DFT results

The (010) surface of AlIn2PAs2 [No. 8] (4.2 Å thick film) was studied in PBE, where its nearest-neighbor distance averaged over all atoms equals 2.440 Å, its distance between the top and bottom atomic planes of the slab equals 2.817 Å and its shortest nearest-neighbor distance equals 2.342 Å.
Within PBEsol, the (11-20) surface of Al2NP [No. 166] (4.7 Å thick film) is found to have an E_surf of 1.21 J/m2.
Within PBE+D3(BJ), the (100) surface of CuAlH4 [Cmmm] (5.9 Å film) (remark: doubtful: it includes the strain energy of another functional's geometry) is found to have an E_surf of 1.06 J/m2.
Within PBEsol, the (100) surface of TaWN2 [Imm2] (7.3 Å film) is found to have a N(E) within ~0.2 eV of EF of 0.417 states/eV per atom.
Within PBEsol, Ti2HfN3 [No. 10] is found to have a crystal density of 8.694 g/cm^3, a nearest-neighbor distance averaged over all atoms of 2.138 Å, a lattice parameter a of 5.290 Å, a lattice constant b of 3.057 Å, a lattice constant c of 7.469 Å and a conventional-cell β of 90.08 °.
Vanadium replacing W (next to 1 Se and 5 Te) in WSeTe [No. 8] (1-in-8 replacement) was studied in PBE+D3(BJ), where its lattice parameter a equals 27.18 Å, its lattice constant b equals 3.393 Å, its lattice constant c equals 5.866 Å, its average distance from the dopant site to its 6 nearest neighbors equals 2.629 Å and its volume change per atom equals -0.320 %.
Within r²SCAN+rVV10, the (11-20) surface of VTl2CS [No. 187] (3.4 Å thick film) (remark: doubtful) is found to have a largest on-site spin moment of 1.302 μB.
Within PBE, a neutral Al vacancy (V(Al)) (next to 8 Al and 4 Ti) in Al5TaTi2 [No. 123] (32-atom supercell, referenced to the pure elements) (remark: doubtful: it includes the strain energy of another functional's geometry) is found to have an E_form of 1.93 eV.
The (11-20) surface of ZrSiC2 [No. 160] (4.9 Å thick film) was studied in HSE06, where its theoretical lowest direct bandgap equals 0.507 eV.
A two-dimensional crystal of ordered PdTe0.5Se1.5 was studied in PBEsol, where its theoretical electronic band gap equals 1.16 eV.
The (100) surface of anatase HfO2 (7.9 Å thick film) was studied in MACE-MPA-0 (machine-learned potential), where its E_surf equals 0.96 J/m2.
Within PET-OMat-S (machine-learned potential), the (110) surface of zinc-blende GaSb (13.2 Å thick film) is found to have an E_surf of 0.44 J/m2.
Within PBEsol, a neutral Nb vacancy (V(Nb)) in ordered Ta0.5Nb0.5N [No. 164] (simulation box of 32 atoms) is found to have a N(E) within ~0.4 eV of EF of 0.279 states/eV per atom.
Within PBEsol, Cd8SeSTe6 [No. 8] is found to have a harmonic average of the effective mass of holes over crystal directions of 0.140 mₑ and an E_mix (ref. Cd4SeTe3 and Cd4STe3, both Pm) of 0.268 meV per atom.
Sb replacing As (Sb(As)) (site 1 of 2) in ordered AlP0.6As0.4 [No. 160] (1-in-6 replacement) was studied in r²SCAN+rVV10 (remark: doubtful: it includes the strain energy of another functional's geometry), where its substitutional energy equals 1.20 eV.
Zr substituting for Ti in TiNbO4 [I-4m2] (1 in 5) was studied in r2SCAN (remark: doubtful), where its N(E) within ~0.4 eV of EF equals 0.326 states/eV per atom and its spin polarization ratio near the Fermi energy equals 61.78 %.